Calculated properties

We ran DFT (PBE) on Au_{Cd} in defect chalcopyrite CdAl2S4 (1 of 5 replaced) and found that its net spin moment of the cell is 1 μB and its largest spin moment on one atom is 0.267 μB.